Simulation summary

When CdAl2Br8 (Pc, monoclinic) is calculated with r²SCAN+rVV10, the incompressibility is 13 GPa.
We ran r2SCAN meta-GGA on interstitial H in kagome Fe3Sn2 (R-3m) (remark: in a cell of 10 atoms) and found that its interstitial hydrogen binding energy is -0.08 eV and its relaxation volume Ω_rel of an interstitial hydrogen atom is 1.1 Å3.
When MgZr3CuP4 (R3m, rhombohedral) is calculated with a learned potential, on a structure that the potential relaxed and DFT didn't, the MLIP-relaxed volume (no DFT relaxation) is 17.70 Å³/atom, the formation energy from a machine-learning potential on its own relaxed structure without DFT relaxation is -1.108 eV per atom and the MLP-predicted formation energy with respect to competing phases for a structure relaxed by the MLP only, without DFT is 84 meV per atom.
When YCuOS (P4/nmm, tetragonal) is calculated with HSE06 hybrid DFT, the theoretical band-gap energy is 2.69 eV.
We ran r2SCAN meta-GGA on W5Ge (P4/nmm, tetragonal) and found that its net spin moment is 0.00 μB/atom.
When LiCdZnGaO4 (Pc, monoclinic) is calculated with r2SCAN meta-GGA, the incompressibility is 105 GPa.
We ran r2SCAN meta-GGA on Ir8Zn4GaSi3 (I4/mmm, tetragonal) and found that its E_form is -0.46 eV per atom.
When B2O3 (C2/c, monoclinic) is calculated with r²SCAN+rVV10, the hole self-trapping energy is 0.67 eV and the depth of the hole polaron level is 1.95 eV.
When Na2Hf(BO3)2 (R-3) is calculated with r²SCAN+rVV10, the mass density is 4.71 g/cc, the ΔE vs. competing phases is -16 meV per atom and the cohesive energy (E_coh) is 6.37 eV per atom.
When KF·4H2O (P2_1/c, monoclinic) is calculated with GW (G0W0 from r²SCAN), the theoretical band-gap energy is 9.97 eV.
We ran r2SCAN meta-GGA on the (0001) surface plane of AcThB4C2 (R-3m, rhombohedral) and found that its workfunction is 2.60 eV.
We ran HSE06 hybrid DFT on MnTiO4 (P2_1/c, monoclinic) and found that its theoretical band-gap energy is 2.46 eV.
When the (01-13) surface plane of Hf6N7 (P-3m1, trigonal) (slab: large) is calculated with r2SCAN meta-GGA, the fluorine adsorption energy calculated with the r²SCAN functional is -2.99 eV.
We ran r2SCAN meta-GGA on NaLaCo2O5 (P2_1/m, monoclinic) and found that its E_form is -2.10 eV per atom.
We ran HSE06 hybrid DFT on Mn2Cr(BO3)3 (C2/c) and found that its E_form is -2.27 eV per atom.
We ran HSE06 hybrid DFT on YIn2(BO3)3 (C2/c, monoclinic) and found that its net spin moment is 0.00 μB/atom.
We ran HSE06 hybrid DFT on Na3AgAl4O8 (P-4, tetragonal) and found that its theoretical band-gap energy is 3.84 eV.
When Ti3Sn8TaO16 (C222) is calculated with r²SCAN+U, the mass density is 5.74 g/cc.
When the (3 1 0) surface plane of Ti4VC4N (I4/m, tetragonal) is calculated with r2SCAN meta-GGA, the surface formation energy is 1.55 J/m2.
When La6Cu5Sb8 (P222_1, orthorhombic) (elements: metals) is calculated with r2SCAN meta-GGA, the formation energy E_f of the most favorable swap defect between two different elements is 2.33 eV.
When SrSmGaO4 (Pna2_1, orthorhombic) is calculated with r2SCAN meta-GGA, the energy separation between the CBM and the opposite-spin conduction band edge is 0.00 eV, the energy separation to the next conduction band at the CBM is 0.25 eV, the minimum VB1–VB2 splitting over states near the VBM is 0.00 eV, the m_h* along the lightest direction is 0.83 m0, the splitting between the spin-up and spin-down valence band maxima is 0.00 eV and the splitting between the top two valence bands at the VBM is 0.00 eV.
When the (1 0 3) surface plane of BaFe2As2 (I4/mmm, tetragonal) is calculated with r2SCAN meta-GGA, the surface formation energy is 0.70 J/m2.
We ran HSE06 hybrid DFT on Li2V2Mo3S10 (Cmcm, orthorhombic) and found that its theoretical smallest direct gap is 1.54 eV.
When Mg4SbTe2I (I-42m, tetragonal) is calculated with r²SCAN+rVV10, the net spin moment is 0.00 μB/atom.
We ran r2SCAN meta-GGA on the (1 2 0) surface plane of ZnBeO2 (Pmc2_1, orthorhombic) and found that its surface formation energy is 1.17 J/m2.
We ran r2SCAN meta-GGA on La7Mg (Fm-3m, cubic) and found that its net spin moment is 0.00 μB/atom.
When Hf12PbGe4C6Bi (P-6, hexagonal) is calculated with DFT-LDA, the shear modulus is 97 GPa and the modulus of elasticity is 243 GPa.
We ran r2SCAN meta-GGA on the (1 1 3) surface plane of Ti2TaSiB2 (Cmcm, orthorhombic) and found that its workfunction is 4.35 eV.
When B on C's site in C4H (P-3m1) is calculated with r²SCAN+rVV10, against HSE06's band edges, the acceptor level above the VBM is 0.38 eV, the deepest defect level measured from the nearest band edge is 0.38 eV, the acceptor-related photoluminescence band maximum ħω_max is 4.35 eV and the classical barrier for nonradiative carrier capture is 32.14 eV.
When the (21-30) surface plane of Ti6Ru7Be (R-3, rhombohedral) is calculated with r2SCAN meta-GGA, the surface formation energy is 2.90 J/m2.
We ran r2SCAN meta-GGA on Hf2W3Al (P-43m, cubic) and found that its mean atomic volume is 18.0 Å³/atom.
We ran HSE06 hybrid DFT on BeAu2O4 (I4_1/amd, tetragonal) and found that its theoretical band-gap energy is 2.88 eV.